Task: estimate the r2SCAN+rVV10 result for C13H15ClMoO3 (P-1).
Answer: avg. Bader charge (Mo) 1.51 e, avg. Bader charge (H) 0.04 e, avg. Bader charge (C) 0.16 e, avg. Bader charge (O) -1.19 e and avg. Bader charge (Cl) -0.62 e

Q: What does r2SCAN meta-GGA give for delafossite CuAlO2 (R-3m)?
A: The avg. Bader charge (Cu) is 0.57 e, the avg. Bader charge (Al) is 2.59 e and the avg. Bader charge (O) is -1.58 e.

Q: What does r2SCAN+rVV10 give for CrS3Sn (P21/m)?
A: The avg. Bader charge (Cr) is 1.37 e, the avg. Bader charge (Sn) is 1.36 e and the avg. Bader charge (S) is -0.91 e.

Q: What does r2SCAN meta-GGA give for CN2Zr6 (P-31m)?
A: The avg. Bader charge (Zr) is 1.02 e, the avg. Bader charge (C) is -2.23 e and the avg. Bader charge (N) is -1.94 e.

Q: What does r2SCAN meta-GGA give for AsK3S11Ta2 (Cc)?
A: The avg. Bader charge (K) is 0.86 e, the avg. Bader charge (Ta) is 2.11 e, the avg. Bader charge (As) is 0.78 e and the avg. Bader charge (S) is -0.69 e.

Q: What does r2SCAN meta-GGA give for CoNiZn2 (Cmmm)?
A: The avg. Bader charge (Co) is -0.09 e, the avg. Bader charge (Ni) is -0.21 e and the avg. Bader charge (Zn) is 0.15 e.

Task: estimate the r2SCAN meta-GGA result for Ba2Cu4Sb3Sn (P-4m2).
Answer: avg. Bader charge (Ba) 1.26 e, avg. Bader charge (Cu) -0.13 e, avg. Bader charge (Sn) -0.09 e and avg. Bader charge (Sb) -0.63 e

Task: estimate the r2SCAN meta-GGA result for Co2Ni15Sc2 (R-3m).
Answer: avg. Bader charge (Sc) 1.69 e, avg. Bader charge (Co) 0.16 e and avg. Bader charge (Ni) -0.25 e

Q: What does r2SCAN+rVV10 give for C24H20Cl2CuN4O4 (P-1)?
A: The avg. Bader charge (N) is -1.01 e, the avg. Bader charge (H) is 0.22 e, the avg. Bader charge (Cu) is 1.18 e, the avg. Bader charge (C) is 0.16 e, the avg. Bader charge (O) is -0.93 e and the avg. Bader charge (Cl) is -0.77 e.

Q: What does r2SCAN meta-GGA give for Ac2AgIn3 (Cm)?
A: The avg. Bader charge (Ac) is 1.51 e, the avg. Bader charge (Ag) is -0.86 e and the avg. Bader charge (In) is -0.72 e.

Q: What does r2SCAN+rVV10 give for Rb5LiO2Se (P4/mmm)?
A: The avg. Bader charge (Rb) is 0.77 e, the avg. Bader charge (Li) is 0.85 e, the avg. Bader charge (O) is -1.59 e and the avg. Bader charge (Se) is -1.50 e.

Task: estimate the r2SCAN meta-GGA result for Y2Sc3Sn4 (P21/c).
Answer: avg. Bader charge (Y) 1.59 e, avg. Bader charge (Sc) 1.45 e and avg. Bader charge (Sn) -1.88 e

Task: estimate the r2SCAN meta-GGA result for C4HfScTa2 (P2/m).
Answer: avg. Bader charge (Sc) 1.72 e, avg. Bader charge (Hf) 2.04 e, avg. Bader charge (Ta) 2.09 e and avg. Bader charge (C) -1.98 e

Q: What does r2SCAN+rVV10 give for BrClINbO (C2)?
A: The avg. Bader charge (Nb) is 2.41 e, the avg. Bader charge (O) is -1.08 e, the avg. Bader charge (I) is -0.29 e, the avg. Bader charge (Br) is -0.43 e and the avg. Bader charge (Cl) is -0.61 e.

Task: estimate the r2SCAN meta-GGA result for AuPt2W (P4/mmm).
Answer: avg. Bader charge (W) 1.11 e, avg. Bader charge (Pt) -0.52 e and avg. Bader charge (Au) -0.08 e

Task: estimate the r2SCAN+rVV10 result for AuI6K (P-1).
Answer: avg. Bader charge (K) 0.85 e, avg. Bader charge (Au) 0.13 e and avg. Bader charge (I) -0.16 e